Q: What does ωB97M-V//r²SCAN+rVV10 give for the reaction Zr* + 4 F* + Zn(C2H5)2(g) → Zr vacancy + ZrF3(C2H5)(g) + ZnF(C2H5)(g) at a top Zr atom (originally bonded to 6 F) on (100) crystal plane of beta-phase ZrF₄, as a surface (in-plane supercell area: 1.54 nm2) (remark: r2SCAN+rVV10 missed its lab check on which materials etch)?
A: The ΔE_overall per atom removed is 4.64 eV.

Task: estimate the RPBE result for Ti2PbC in P63/mmc (remark: not checked against measurements).
Answer: combined area of the spin-up and spin-down Fermi surfaces 23.5 Å⁻², Fermi velocity averaged over the Fermi surface 4.80 ×10⁵ m/s and N(E_F) 0.598 states/(eV atom)

Task: estimate the r²SCAN+rVV10 result for GaN in the flat-layer P6_3/mmc-type hexagonal structure (planarity imposed), 20.8% of cation sites occupied by B (zero pressure, one Ga₃₈B₁₀N₄₈ SQS).
Answer: effective coordination of Ga atoms 3.3, mean Ga bond length 1.883 Å, effective coordination of B atoms 2.9, mean B bond length 1.502 Å, effective coordination of N atoms 2.4 and mean N bond length 1.703 Å

Q: What does PBEsol on r²SCAN geometries give for vacancy-mediated Mn diffusion in AlRu in Pm3̄m, #221 (on the Ru sublattice, in a pair with one Ru vacancy) (remark: the same calculation in r2SCAN missed its lab check; an upper bound)?
A: The diffusion activation energy at constant vacancy concentration is 2.31 eV.

Task: estimate the rev-vdW-DF2 result for solid Nb(acac)(OEt)4 (molecular crystal, space group P21/c, 4 formula units per primitive cell, hypothetical packing copied from the Ta analogue).
Answer: average length of the Nb–O bonds 1.993 Å, shortest intermolecular O···H distance 2.45 Å, shortest intermolecular C···C distance 3.42 Å, shortest intermolecular H···H distance 2.32 Å and shortest intermolecular Nb···C distance 4.32 Å

Q: What does DD-PBE0 give for nitrogen substituting for oxygen in amorphous indium gallium oxide with In:Ga = 1:2 (O site with Ga–O = 1.82 Å and In–O = 2.10, 2.21 Å before defect formation) (remark: a learned potential made the glass; not checked against measurements, and a related check on crystals missed; a single hole may be bound too weakly; one site in one model)?
A: The (0/+) CTL below the CBM is 2.02 eV, the (-/0) CTL below the CBM is 1.27 eV, the (0/+) CTL above the VBM is 1.83 eV and the (-/0) CTL above the VBM is 2.57 eV.

Q: What does RPBE//rev-vdW-DF2 give for the reaction Ru(PhEt)(chd)* → Ru(cyclo[C(CHCH3)CHCHCHCHCH])(chd)* + H* on Ru(0001) precovered with 5.0 O per nm² (1.59 nm² cell, PhEt: ethylbenzene, chd: 1,3-cyclohexadiene) (remark: any barrier to entering the layer is left out)?
A: The transition-state level on the energy profile, with the gas-phase reactant as zero is 1.21 eV.

Task: estimate the transition-state theory on rev-vdW-DF2//r²SCAN+rVV10 result for triethylaluminium adsorbed on bare Mo(110) (1.12 nm² cell, gas at 10 Pa) (remark: this method missed its lab check on desorption).
Answer: lg θ_eq for molecular adsorption at 250 °C, with no reactions considered 0.0

Task: estimate the r²SCAN-D4//ωB97X-D3(BJ) result for the gas-phase dissociation GeH2F → GeHF + H (remark: not checked against measurements).
Answer: energy required to break the bond at T = 0 K 1.99 eV

Task: estimate the DFT (r2SCAN) result for an O atom (bonded to 1 In and 3 Zn at 2.03 to 2.38 Å) in non-crystalline In-Zn oxide of metal composition In:Zn = 1:2 (defect-free quenched configuration #1) (remark: such values missed their lab check; a learned potential made the glass).
Answer: C_Q(¹⁷O) 4.67 MHz and asymmetry parameter η of the electric field gradient tensor 0.23

Task: estimate the LAK on r²SCAN geometries result for a Zn atom (bonded to 4 O; 2.46 Å from the defect) at interstitial H (charge -1; as a hydroxyl; nearest metals Ga at 2.4 Å, Zn at 2.5 Å, Zn at 2.9 Å, Zn at 2.9 Å and Ga at 3.1 Å) in amorphous InGaZnO4 (cooled at 3 K/ps) (remark: such values missed their lab check; a learned potential made the glass; metals trap two of the electrons, and in HSE06 such forms are almost never as stable as charge +1).
Answer: nuclear quadrupole coupling constant C_Q of ⁶⁷Zn -13.5 MHz

Task: estimate the PBEsol on rescaled r²SCAN geometries result for carbon trapped by the nickel vacancy in Ni₂Si in Pnma, #62 (minimum-energy site among the crystallographically distinct Ni positions) (remark: not checked against measurements).
Answer: log₁₀(N_vac/N_host) for a trapped C fraction of 0.5 at T = 100 °C -7.1, log₁₀(N_vac/N_host) for a trapped C fraction of 0.5 at T = 400 °C -4.4 and log₁₀(N_vac/N_host) for a trapped C fraction of 0.5 at T = 800 °C -3.1

Task: estimate the PBE0-D3(BJ)//ωB97X-D3(BJ) result for the gas-phase dissociation SnMe2(CF3) → SnMe(CF3) + CH3 (remark: not checked against measurements).
Answer: energy required to break the bond at T = 0 K 1.64 eV

Q: What does transition-state theory on r²SCAN+rVV10 give for the reaction Ca-O + H2O → Ca-OH + H-O of one molecule with one Ca-O bond in a-CaMgSi₂O₆ (at one representative 2.27 Å Ca–O bond, attacked Ca coordinated by 6 O, leaving O by 1 Si and 2 Ca at 117° and 135° to that bond) (remark: not checked against measurements; a learned potential made the glass; other bonds change too; the search is unsure in glasses with a metal; includes the molecule's move from another atom, where it may react more easily; the attacked bond doesn't fully break; no tunnelling or back reaction)?
A: The lg k at 400 °C (rate constant k in s⁻¹, reactant molecule already beside the bond) is -1.1 and the lg k at 900 °C (rate constant k in s⁻¹, reactant molecule already beside the bond) is 5.1.

Task: estimate the ωB97M-V/SMD//B3LYP-D4 with no outer waters result for the [ReO₄]⁻ anion in water (singlet tetrahedral complex).
Answer: Re charge in Knizia's intrinsic atomic orbital scheme 2.22 e and mean IAO charge per oxido ligand -0.81 e

Task: estimate the ωB97M-V//r²SCAN+rVV10 result for the reaction O-[C5H13O2Si]* + HfCp2Me2 → O-Hf(C5H5)2Me* + [C5H13O2Si]Me* (HfCp2Me2 = bis(cyclopentadienyl)dimethylhafnium) at a full inhibitor layer of trimethoxy(propyl)silane (bound by Si(nPr)(OMe)3 + H* → SiC5H13O2* + CH4O; 2.5 per nm²), less one molecule per cell, on amorphous HfO₂ surface with an OH density of 6.7 nm⁻² (1.19 nm² periodic slab model) (remark: not checked against measurements; one patch of a glass that a learned potential made).
Answer: reaction energy from the separated reactants to the adsorbed products -0.48 eV